Simulation summary

Formula  Symmetry  Case  measured  Functional  Remark  Result
rubidium calcium chloride RbCa<sub>2</sub>Cl<sub>5</sub>  No. 71  +1.2% [010]/[100] shear strain  -  DFT (LDA)  -  lowest optical phonon at the zone centre (negative if imaginary) 53.76 cm⁻¹
Hf-Zr-Au compound HfZr<sub>2</sub>Au  No. 123  -  -  HISS  -  lowest optical phonon at the zone centre (negative if imaginary) 76.37 cm⁻¹
Co<sub>2</sub>SiGe<sub>2</sub>  No. 164  -  -  HISS  -  lowest optical phonon at the zone centre (negative if imaginary) 153.5 cm⁻¹
cesium indium chloride CsIn<sub>4</sub>Cl<sub>5</sub>  No. 87  -  -  PET-OMAD-S (machine-learned potential)  -  lowest optical phonon at the zone centre (negative if imaginary) -46.77 cm⁻¹
LuHBr  No. 166  -  -  r2SCAN+D3(BJ)  -  lowest optical phonon at the zone centre (negative if imaginary) 57.95 cm⁻¹
SrGeSb<sub>2</sub>O<sub>8</sub>  No. 12  -  -  hybrid DFT (HSE06)  -  lowest optical phonon at the zone centre (negative if imaginary) -42.41 cm⁻¹
monoclinic WO<sub>3</sub>  No. 14  -1% uniaxial deformation along [100]  -  hybrid DFT (HSE06)  -  lowest optical phonon at the zone centre (negative if imaginary) 41.68 cm⁻¹
Na2PdH6  Fm-3m  +2% uniaxial strain along [001]  -  DFT-PBEsol  -  lowest optical phonon at the zone centre (negative if imaginary) 137.2 cm⁻¹; mean electronic relative permittivity 3.612; long-wavelength refractive index (mean over directions) 1.901; birefringence (extraordinary less ordinary index) -0.003
CdPb<sub>3</sub>S<sub>3</sub>Se  No. 160  lattice fixed to that of MgPb<sub>3</sub>S<sub>3</sub>Se  -  DFT (r2SCAN)  -  lowest optical phonon at the zone centre (negative if imaginary) 39.92 cm⁻¹
Sc-Au compound ScAu<sub>4</sub>  No. 87  -  -  DFT-PBEsol  -  lowest optical phonon at the zone centre (negative if imaginary) 78.04 cm⁻¹
Zr2PbGeS6Se2  Cm  -  -  PET-OMat-S+D3(BJ) (machine-learned potential)  -  lowest optical phonon at the zone centre (negative if imaginary) 31.37 cm⁻¹
InCrO2  R-3m  +1.5% biaxial strain in the (11-20) plane, other dimensions held  -  DFT-PBEsol  -  lowest optical phonon at the zone centre (negative if imaginary) 60.70 cm⁻¹
LuScTe<sub>2</sub>BrCl  No. 25  +3% (001) biaxial strain  -  PET-OMAD-S+D3(BJ) (machine-learned potential)  -  lowest optical phonon at the zone centre (negative if imaginary) 24.11 cm⁻¹
rubidium chromium fluoride RbCrF<sub>6</sub>  No. 148  -1.2% (0001) biaxial strain  -  MACE-MPA-0 (machine-learned potential)  doubtful  lowest optical phonon at the zone centre (negative if imaginary) 20.74 cm⁻¹
silver mercury aluminum sulfide AgHg<sub>2</sub>AlS<sub>4</sub>  No. 121  -  -  DFT-PBEsol  -  lowest optical phonon at the zone centre (negative if imaginary) 28.24 cm⁻¹
iridium indium sulfide IrInS  No. 31  -  -  DFT (r2SCAN)  -  lowest optical phonon at the zone centre (negative if imaginary) 69.92 cm⁻¹; mean lattice thermal conductivity at 300 K 11.98 W/(m K); mean lattice thermal conductivity at 300 K with a single isotope of each element 12.28 W/(m K)
Ag<sub>4</sub>Au<sub>2</sub>TaNbS<sub>8</sub>  No. 115  -2% (001) biaxial strain  -  DFT-PBEsol  -  lowest optical phonon at the zone centre (negative if imaginary) 10.90 cm⁻¹
TaRhPdAg  Pmmm  -  -  PET-MAD-S 1.6 (machine-learned potential)  -  lowest optical phonon at the zone centre (negative if imaginary) 34.37 cm⁻¹
W-Nb-Mo compound W<sub>4</sub>Nb<sub>3</sub>Mo  No. 8  -0.75% (001) biaxial strain  -  PET-MAD-S 1.6 (machine-learned potential)  -  lowest optical phonon at the zone centre (negative if imaginary) 129.6 cm⁻¹
strontium silver silicide SrAgSi  No. 194  -  -  DFT-PBEsol  -  lowest optical phonon at the zone centre (negative if imaginary) 68.30 cm⁻¹
InB<sub>2</sub>As<sub>2</sub>Sb  No. 44  -  -  DFT-PBEsol  -  lowest optical phonon at the zone centre (negative if imaginary) 61.64 cm⁻¹
Mg-Ir-Cu compound Mg<sub>6</sub>IrCu<sub>2</sub>  No. 164  -  -  PET-OMAD-S (machine-learned potential)  -  lowest optical phonon at the zone centre (negative if imaginary) 49.60 cm⁻¹
cadmium gallium sulfide Cd<sub>2</sub>Ga<sub>2</sub>S<sub>5</sub>  No. 164  -  -  BEEF-vdW  -  lowest optical phonon at the zone centre (negative if imaginary) 46.98 cm⁻¹
copper tin sulfide Cu<sub>2</sub>SnS<sub>3</sub>  No. 44  -  Cu2SnS3 (phase not stated): thermal conductivity 2.8 W/(m K) (sample with excess S)  DFT-PBEsol  -  lowest optical phonon at the zone centre (negative if imaginary) 65.20 cm⁻¹; mean lattice thermal conductivity at 300 K 9.014 W/(m K); mean lattice thermal conductivity at 300 K with a single isotope of each element 9.147 W/(m K)
ZrPt6Si4  P-6m2  on the lattice of ZrNi6Si4  -  DFT (r2SCAN)  -  lowest optical phonon at the zone centre (negative if imaginary) 56.72 cm⁻¹
Sc-Rh-In compound ScRh<sub>2</sub>In  No. 225  -  -  MACE-MPA-0 (machine-learned potential)  -  lowest optical phonon at the zone centre (negative if imaginary) 153.7 cm⁻¹
scandium selenide Sc<sub>2</sub>Se<sub>3</sub>  No. 62  -  -  rVV10  -  lowest optical phonon at the zone centre (negative if imaginary) 55.70 cm⁻¹
lead oxide PbO<sub>2</sub>  No. 62  -  -  DFT-PBEsol  -  lowest optical phonon at the zone centre (negative if imaginary) 49.72 cm⁻¹
T′-phase La<sub>2</sub>CuO<sub>4</sub>  -  (100) biaxial strain, ε<sub>∥</sub> = -2.25%, ε<sub>⊥</sub> = 0  -  DFT-PBEsol  -  lowest optical phonon at the zone centre (negative if imaginary) 128.6 cm⁻¹
calcium rhodium platinum boride Ca<sub>2</sub>Rh<sub>3</sub>Pt<sub>2</sub>B<sub>4</sub>  No. 69  -  -  SevenNet-0 (machine-learned potential)  -  lowest optical phonon at the zone centre (negative if imaginary) 75.28 cm⁻¹
F  R-3m  at 4.5 GPa  -  rVV10  -  lowest optical phonon at the zone centre (negative if imaginary) 65.68 cm⁻¹
titanium selenide Ti<sub>3</sub>Se<sub>2</sub>  No. 139  -  -  r2SCAN+rVV10  -  lowest optical phonon at the zone centre (negative if imaginary) 85.37 cm⁻¹